- water-solvated Hf(OH)3-OHf(OH)3, before any attack on the bond shown by the dash: B3LYP-D4/C-PCM d(Hf–O) for the bond to the leaving group 1.968 Å
- gas-phase reaction HfCp2Cl2 + SiF(OH)(OSiH3)2 → Hf(OSiF(OSiH3)2)Cp2Cl + HCl, second reactant: a molecular model of a silanol beside a fluoride; surface modeled: silica: ωB97X-D3(BJ) length of the newly formed Hf–O bond in the first product 1.99 Å, MBO of the newly formed Hf–O bond in product 1 0.87, partial atomic charge (Hirshfeld) on Hf in product 1 0.59 e, new H–Cl bond length in the second product 1.28 Å, H-Cl Mayer BO (bond formed, product 2) 0.99
- gas-phase reaction Hf(CH3CH2NCH3)4 + SiH3OH → Hf(CH3CH2NCH3)3(OSiH3) + CH3CH2NHCH3, second reactant: a molecular model of a lone silanol, in its smallest model; surface modeled: silica: ωB97X-D3(BJ) length of the newly formed Hf–O bond in the first product 1.99 Å, MBO of the newly formed Hf–O bond in product 1 0.92, partial atomic charge (Hirshfeld) on Hf in product 1 0.72 e, new H–N bond length in the second product 1.01 Å, H-N Mayer BO (bond formed, product 2) 0.97
- the first transition state in the aqueous cleavage of the Hf-O bond of Hf(OH)3-OHf(OH)3 (a cluster model of HfO2) by NH3, 3 further explicit waters, etchant at 1 mol/L, a path on which the metal first binds the new group; at this point: Hf-N forms: B3LYP-D4/C-PCM d(Hf–O) for the bond to the leaving group 2.191 Å, imag. freq. (abs. value) 135 1/cm, hafnium–nitrogen separation along the forming bond 3.134 Å, angle between the incoming and leaving groups at the reaction center 62 deg
- gas-phase reaction Hf(CH3O)(MeCp)2(CH3) + HOSiH2OSiH2OH → Hf(OSiH2OSiH2OH)(CH3O)(MeCp)(CH3) + MeCpH, second reactant: a molecular model of a pair of neighbouring silanols; surface modeled: silica; MeCpH: 1-methylcyclopentadiene: ωB97X-D3(BJ) (remark: the new group bends back onto the metal, which a surface may not allow) length of the newly formed Hf–O bond in the first product 1.99 Å, MBO of the newly formed Hf–O bond in product 1 0.90, partial atomic charge (Hirshfeld) on Hf in product 1 0.68 e
- gas-phase reaction Hf(MeCp)2(CH3)2 + HOSiH2OSiH2OH → Hf(OSiH2OSiH2OH)(MeCp)(CH3)2 + MeCpH, second reactant: a molecular model of a pair of neighbouring silanols; surface modeled: silica; MeCpH: 1-methylcyclopentadiene: ωB97X-D3(BJ) (remark: the new group bends back onto the metal, which a surface may not allow) length of the newly formed Hf–O bond in the first product 2.00 Å, MBO of the newly formed Hf–O bond in product 1 0.87, length of the newly formed H–O bond in the first product 0.97 Å, MBO of the newly formed H–O bond in product 1 0.89, partial atomic charge (Hirshfeld) on Hf in product 1 0.64 e
- the first intermediate in the aqueous cleavage of the Hf-O bond of Hf(OH)3-OZr(OH)3 (a cluster model of doped or mixed HfO2) by HF2⁻, 3 further explicit waters, etchant at 1 mol/L, a path on which the metal first binds the new group; at this point: with the bond whole and a new group other than water on the metal: B3LYP-D4/C-PCM d(Hf–O) for the bond to the leaving group 2.020 Å, d(Hf–F) of the new bond 2.036 Å, angle between the newly bound group and the leaving group at the reaction center 165 deg
- the gas-phase reaction Hf(CH3O)(MeCp)2(CH3) + B(OH)(OSiH3)2 → Hf(OB(OSiH3)2)(CH3O)(MeCp)(CH3) + MeCpH, second reactant: a molecular model of boron's hydroxyl; surface modeled: silica; MeCpH: 1-methylcyclopentadiene: ωB97X-D3(BJ) length of the newly formed Hf–O bond in the first product 1.98 Å, MBO of the newly formed Hf–O bond in product 1 0.87, partial atomic charge (Hirshfeld) on Hf in product 1 0.70 e, new H–C bond length in the second product 1.11 Å, H-C Mayer BO (bond formed, product 2) 0.92
- transition state 2 of the aqueous-phase Hf(OH)3-OHf(OH)3 + H3PO4 reaction (Hf–O scission, cluster model of HfO2), 3 further explicit waters, etchant at 1 mol/L, a path on which the metal first binds the new group; at this point: Hf-O breaks: B3LYP-D4/C-PCM d(Hf–O) for the bond to the leaving group 3.461 Å, imag. freq. (abs. value) 86 1/cm
- product complex of the gas-phase reaction Hf(CH3O)3Cp + HOSiH2OSiH2OH → Hf(OSiH2OSiH2OH)(CH3O)3 + CpH, singlet; path: direct proton transfer from the second OH; second reactant: a molecular model of a pair of neighbouring silanols; surface modeled: silica: ωB97X-D3(BJ) d(Hf–O) for the bond formed by the reaction 2.00 Å, bond order (Mayer) of the Hf–O bond formed on going from reactants to products 0.84, d(H–C) for the bond formed by the reaction 1.10 Å, bond order (Mayer) of the H–C bond formed on going from reactants to products 0.91, d(H–O) for the bond formed by the reaction 0.98 Å, bond order (Mayer) of the H–O bond formed on going from reactants to products 0.85
- first transition state in the aqueous cleavage of the Hf-O bond of Hf(OH)3-OSi(OH)3 (a cluster model of a silicate of Hf) by HF with H3O⁺, 3 further explicit waters, etchant at 1 mol/L, its parts already together, a path on which the metal first binds the new group; at this point: Hf-F forms: B3LYP-D4/C-PCM d(Hf–O) for the bond to the leaving group 1.994 Å, imag. freq. (abs. value) 116 1/cm, hafnium–fluorine separation along the forming bond 2.876 Å, angle between the incoming and leaving groups at the reaction center 76 deg
- the transition state in the aqueous cleavage of the Hf-O bond of Hf(OH)2F-OHf(OH)3 (a cluster model of HfO2) by water, 3 further explicit waters, in pure water, hydrolysis; at this point: Hf-O breaks: B3LYP-D4/C-PCM d(Hf–O) for the bond to the leaving group 3.039 Å, imag. freq. (abs. value) 81 1/cm
- transition state in the aqueous cleavage of the Hf-O bond of Hf(OH)3-OHf(OH)3 (a cluster model of HfO2) by OH⁻, no further explicit waters, etchant at 1 mol/L, hydrolysis; at this point: Hf-O breaks: B3LYP-D4/C-PCM d(Hf–O) for the bond to the leaving group 3.129 Å, imag. freq. (abs. value) 101 1/cm
- the third transition state in the aqueous cleavage of the Hf-O bond of Hf(OH)3-OTi(OH)3 (a cluster model of doped or mixed HfO2) by H3PO4, 3 further explicit waters, etchant at 1 mol/L, a path on which the metal first binds the new group; at this point: Hf-O breaks: B3LYP-D4/C-PCM d(Hf–O) for the bond to the leaving group 3.245 Å, imag. freq. (abs. value) 60 1/cm
- the fourth transition state in the aqueous cleavage of the Hf-O bond of Hf(OH)3-OZr(OH)3 (a cluster model of doped or mixed HfO2) by H2O2 (keeping its O-O bond), 3 further explicit waters, etchant at 1 mol/L, a path on which the metal first binds the new group; at this point: 2 H transfers: B3LYP-D4/C-PCM d(Hf–O) for the bond to the leaving group 2.414 Å, imag. freq. (abs. value) 754 1/cm
- gaseous Hf(OEt)2⁺, doublet, cation of: diethoxohafnium: ωB97X-D3(BJ) Hf–O distance (center to ligand) 1.844 Å, ∠O–Hf–O 115 deg
- second transition state in the aqueous cleavage of the Hf-O bond of Hf(OH)3-OTi(OH)3 (a cluster model of doped or mixed HfO2) by HCl, 3 further explicit waters, etchant at 1 mol/L, its parts already together, a path on which the metal first binds the new group; at this point: H transfer: B3LYP-D4/C-PCM d(Hf–O) for the bond to the leaving group 2.196 Å, imag. freq. (abs. value) 647 1/cm
- an intermediate of the gas-phase reaction HfCp2Cl2 + HOSiH2OSiH2OH → Hf(OSiH2OSiH2OH)CpCl2 + CpH, singlet, whose only reacting bonds are the old H-O and the new Hf-O and the new H-C; path: direct proton transfer from the second OH; second reactant: a molecular model of a pair of neighbouring silanols; surface modeled: silica: ωB97X-D3(BJ) d(Hf–O) for the bond formed by the reaction 2.35 Å, bond order (Mayer) of the Hf–O bond formed on going from reactants to products 0.32, d(H–C) for the bond formed by the reaction 1.10 Å, bond order (Mayer) of the H–C bond formed on going from reactants to products 0.91, d(H–O) for the bond formed by the reaction 3.52 Å, bond order (Mayer) of the H–O bond formed on going from reactants to products 0.00
- third transition state in the aqueous cleavage of the Hf-O bond of Hf(OH)3-OZr(OH)3 (a cluster model of doped or mixed HfO2) by F⁻, 3 further explicit waters, etchant at 1 mol/L, a path on which the metal first binds the new group; at this point: Hf-O breaks: B3LYP-D4/C-PCM d(Hf–O) for the bond to the leaving group 3.149 Å, imag. freq. (abs. value) 102 1/cm
- the gas-phase reaction Hf(N(CH3)2)3Cp + Si(OH)(NH2)3 → Hf(OSi(NH2)3)(N(CH3)2)2Cp + HN(CH3)2, second reactant: a molecular model of a silanol on nitride; surface modeled: silicon nitride: ωB97X-D3(BJ) length of the newly formed Hf–O bond in the first product 1.97 Å, MBO of the newly formed Hf–O bond in product 1 1.00, partial atomic charge (Hirshfeld) on Hf in product 1 0.67 e, new H–N bond length in the second product 1.01 Å, H-N Mayer BO (bond formed, product 2) 0.98
- gas-phase reaction Hf(CH3O)3Cp + cyclo[OSiH2OSiH2] → Hf(OSiH2OSiH2OCH3)(CH3O)2Cp, second reactant: a molecular model of a siloxane ring of two Si; surface modeled: silica: ωB97X-D3(BJ) bond length r(Hf–O) (reactant 1, reacting bond) 1.94 Å, Mayer bond order of the first reactant's reacting hafnium–oxygen bond 1.02, Hirshfeld partial charge on the Hf atom of the first reactant 0.73 e, length of the silicon–oxygen bond that reacts in the second reactant 1.68 Å, Mayer bond order of the reacting Si-O bond in the second reactant 1.06, q(Si) (Hirshfeld, reacting atom of reactant 2) 0.5 e
- transition state in the aqueous cleavage of the Hf-O bond of Hf(OH)3-OAl(OH)2(H2O) (a cluster model of doped or mixed HfO2) by OH⁻, 3 further explicit waters, etchant at 1 mol/L, hydrolysis; at this point: Hf-O breaks: B3LYP-D4/C-PCM d(Hf–O) for the bond to the leaving group 3.091 Å, imag. freq. (abs. value) 113 1/cm
- the first transition state in the aqueous cleavage of the Hf-O bond of Hf(OH)3-OHf(OH)3 (a cluster model of HfO2) by HF2⁻, 2 further explicit waters, etchant at 1 mol/L, a path on which the metal first binds the new group; at this point: Hf-F forms: B3LYP-D4/C-PCM d(Hf–O) for the bond to the leaving group 1.975 Å, imag. freq. (abs. value) 53 1/cm, hafnium–fluorine separation along the forming bond 3.047 Å, angle between the incoming and leaving groups at the reaction center 80 deg
- TS2 of the aqueous Hf(OH)3-OHf(OH)3 + Cl⁻ reaction (Hf–O cleavage, cluster model of HfO2), 3 further explicit waters, etchant at 1 mol/L, a path on which the metal first binds the new group; at this point: Hf-O breaks: B3LYP-D4/C-PCM d(Hf–O) for the bond to the leaving group 3.177 Å, imag. freq. (abs. value) 81 1/cm
- gas-phase reaction Hf(CH3O)(MeCp)2(CH3) + SiH3OH → Hf(OSiH3)(MeCp)2(CH3) + CH3OH, second reactant: a molecular model of a lone silanol, in its smallest model; surface modeled: silica: ωB97X-D3(BJ) bond length r(Hf–O) (reactant 1, reacting bond) 1.95 Å, Mayer bond order of the first reactant's reacting hafnium–oxygen bond 1.03, Hirshfeld partial charge on the Hf atom of the first reactant 0.56 e, length of the hydrogen–oxygen bond that reacts in the second reactant 0.96 Å, Mayer bond order of the reacting H-O bond in the second reactant 0.94
- the gas-phase reaction Hf(MeCp)2(CH3)2 + SiH3OH → Hf(OSiH3)(MeCp)(CH3)2 + MeCpH, second reactant: a molecular model of a lone silanol, in its smallest model; surface modeled: silica; MeCpH: 1-methylcyclopentadiene: ωB97X-D3(BJ) length of the newly formed Hf–O bond in the first product 1.95 Å, MBO of the newly formed Hf–O bond in product 1 0.96, partial atomic charge (Hirshfeld) on Hf in product 1 0.69 e, new H–C bond length in the second product 1.11 Å, H-C Mayer BO (bond formed, product 2) 0.92
- the first transition state in the aqueous cleavage of the Hf-O bond of HfF3-OSi(OH)3 (a cluster model of a silicate of Hf) by HCl, 3 further explicit waters, etchant at 1 mol/L, its parts already together, a path on which the metal first binds the new group; at this point: Hf-Cl forms: B3LYP-D4/C-PCM d(Hf–O) for the bond to the leaving group 2.257 Å, imag. freq. (abs. value) 74 1/cm, hafnium–chlorine separation along the forming bond 3.377 Å, angle between the incoming and leaving groups at the reaction center 76 deg
- the gas-phase reaction HfCl4 + Si(OCH3)(OSiH3)3 → Hf(CH3O)Cl3 + SiCl(OSiH3)3, second reactant: a molecular model of a methoxy group; surface modeled: silica: ωB97X-D3(BJ) length of the newly formed Hf–O bond in the first product 1.87 Å, MBO of the newly formed Hf–O bond in product 1 1.17, partial atomic charge (Hirshfeld) on Hf in product 1 0.71 e, new Si–Cl bond length in the second product 2.06 Å, Si-Cl Mayer BO (bond formed, product 2) 1.12, Hirshfeld charge of the reaction-site Si atom in the second product 0.57 e
- gas-phase reaction HfCpCl3 + Si(OCH3)(OSiH3)3 → Hf(CH3O)Cl3 + Si(OSiH3)3(cyclo[CHCHCHCHCH]), second reactant: a molecular model of a methoxy group; surface modeled: silica: ωB97X-D3(BJ) length of the newly formed Hf–O bond in the first product 1.87 Å, MBO of the newly formed Hf–O bond in product 1 1.17, partial atomic charge (Hirshfeld) on Hf in product 1 0.71 e, new Si–C bond length in the second product 1.87 Å, Si-C Mayer BO (bond formed, product 2) 0.98, Hirshfeld charge of the reaction-site Si atom in the second product 0.56 e
- reactant complex of the gas-phase reaction Hf(CH3O)3Cp + SiH3OH → Hf(OSiH3)(CH3O)2Cp + CH3OH, singlet; second reactant: a molecular model of a lone silanol, in its smallest model; surface modeled: silica: ωB97X-D3(BJ) distance between the Hf and O atoms whose bond is broken in the reaction 1.97 Å, Mayer bond order (MBO) of the Hf–O bond cleaved during the reaction 1.02, distance between the H and O atoms whose bond is broken in the reaction 0.96 Å, Mayer bond order (MBO) of the H–O bond cleaved during the reaction 0.93, d(Hf–O) for the bond formed by the reaction 2.23 Å, bond order (Mayer) of the Hf–O bond formed on going from reactants to products 0.38
- the reactant complex of the gas-phase reaction Hf(CH3O)(MeCp)2(CH3) + cyclo[OSiH2OSiH2] → Hf(OSiH2OSiH2OCH3)(MeCp)2(CH3), singlet; second reactant: a molecular model of a siloxane ring of two Si; surface modeled: silica: ωB97X-D3(BJ) distance between the Hf and O atoms whose bond is broken in the reaction 2.20 Å, Mayer bond order (MBO) of the Hf–O bond cleaved during the reaction 0.39, distance between the Si and O atoms whose bond is broken in the reaction 1.72 Å, Mayer bond order (MBO) of the Si–O bond cleaved during the reaction 0.97, d(Hf–O) for the bond formed by the reaction 4.12 Å, bond order (Mayer) of the Hf–O bond formed on going from reactants to products 0.00
- first intermediate in the aqueous cleavage of the Hf-O bond of Hf(OH)3-OTi(OH)3 (a cluster model of doped or mixed HfO2) by HCl, 3 further explicit waters, etchant at 1 mol/L, its parts already together, a path on which the metal first binds the new group; at this point: with the bond whole and a new group other than water on the metal: B3LYP-D4/C-PCM d(Hf–O) for the bond to the leaving group 2.040 Å, d(Hf–Cl) of the new bond 2.545 Å, angle between the newly bound group and the leaving group at the reaction center 161 deg